According to DFT-LDA, Zn₅CdS₃Se₃ (Cm, No. 8) has an orientationally averaged effective hole mass (harmonic average) of 0.320 m0. According to r2SCAN meta-GGA, Cd replacing Ga (site 2 of 2) in AlGa₂ScO₆ (R3, No. 146) (1 in 8) has a maximum local spin moment of 0.109 Bohr magnetons. According to DFT-LDA, Fe replacing Al in Al₂Ti₄CN (P3̄m1, No. 164) (1 in 8) (remark: doubtful) has an electronic DOS in a window of about ±0.4 eV centered on the Fermi energy of 0.570 states/eV per atom. At the DFT (PBE) level, the (110) surface of Au₂NaK (P4/mmm, No. 123) (10.7 Å film) shows an electronic DOS in a window of about ±0.2 eV centered on the Fermi energy of 0.228 states/eV per atom.